DFT results

vdW-DF-C09 run on magnesium zinc oxide Mg3ZnO4 in R-3m, (11-20) slab, 4.5 Å film finished: ionization potential = 4.0 eV
PBE+D3(BJ) run on arsenic telluride in C2/m, isolated sheet, 2 layers finished: cleavage energy = 0.6 J/m²
DFT (LDA) run on titanium bismuth aluminum oxide TiBi2AlO6 in R-3, (11-20) slab, 11.1 Å film finished: theoretical band gap = 1.0 eV
DFT (r2SCAN) run on lithium carbide LiC in Immm, (100) slab, 5.4 Å film finished: ionization potential = 6.2 eV